We ran r2SCAN ΔSCF on r2SCAN+rVV10 geometries on a surface Hf atom (bonded to 3 O and 3 F, and to O of the adsorbate; 2.7 Å below the adsorbate-free surface's top heavy atom) beside intact adsorbed iPrOH on amorphous HfO2 with 6.7 F per nm² (coverage 0.84 per nm²) (remark: its lab check passed, but had no case like this; one small patch, and a learned potential made the glass; the surface is metastable, as it has a lower form; its calibration, in a metal, may not carry over; a bond of the surface opens; less sure for a transition metal in a compound) and found that its core-level Hf 4f7/2 binding energy (from the vacuum level of the adsorbate-free surface, calibrated to one measured line) is 22.53 eV.